DFT results

crystal & case & functional & remark & mean bond length ⟨r⟩ of the stretching bonds [Å] \\
\hline
amorphous SiO2 slab bearing 4.1 OH per square nanometer of surface & band of the antisymmetric Si-C stretch of CH3 bonded to Si (mixed with the rock of CH3 bonded to Si; skeletal bend at Si bonded to two C, N and O; one mode per cell) at the reacting site after the step O-H* + SiMe3(NMe2) → O-SiMe2(NMe2)* + CH4, lateral cell size 1.5 nm² & rev-vdW-DF2 & one small patch, and a learned potential made the glass; the product may have lower forms & 1.861 \\
otherwise hydrogen-terminated Si(110) surface & band of the Si-B stretch of BH2 bonded to Si (mixed with the motion of the slab's own bonds; one mode per cell) at the reacting site after the step BH3(g) → BH2* + H* (at two bonded surface atoms (bare Si and bare Si)), lateral cell size 1.3 nm² & PBEsol & the product may have lower forms & 1.923 \\